Computed values

Calculations on Y on Si's site in beta-Si3N4 (P63/m) (net spin 1 μB at charge -2 and 0 μB at charge -3, in a metastable form at charge -2) with r2SCAN meta-GGA (remark: one charge is never the lowest (negative U); such values missed their lab check) yield an emission FWHM at 0 K for hole capture in charge state -3 of 0.61 eV.